First-principles data

According to HISS, an Al vacancy near the SiO2/polar-Al0.25Ga0.75N interfaces (Al0.25Ga0.75N side of interface 1 (metal face (0001), against SiO2), 3.1 Å deep, coordinated by 4 N) (remark: one site in one model; the defect moves or rebonds away from this site; not converged with the cell's size; the same calculation in HSE06 missed its lab check) has a (+3/0) charge transition level above the VBM of Al0.25Ga0.75N of 1.02 eV.